Calculated properties

Formula; System; Method; Remark; Result
(101) face of α-cristobalite (SiO2) bearing 4.9 silicon–hydrogen bonds per square nanometer; "reaction SiMe3(NMe2) → SiMe3* + NMe2* (opening one of the surface's Si-O bonds; SiMe3(NMe2) = (dimethylamino)trimethylsilane), 1.63 nm² cell"; optB88-vdW//r2SCAN+rVV10; not checked against measurements; ΔEr for forming the adsorbed products from the non-interacting reactants 0.70 eV
reaction Ir(chd)* + O* → Ir* + cyclo[CH(O)CHCH2CH2CHCH]* on Ir(211); chd: 1,3-cyclohexadiene; r2SCAN+rVV10//rev-vdW-DF2; this method puts whole depositions too far uphill; reaction energy relative to isolated adsorbed species, without coadsorbate interactions 1.50 eV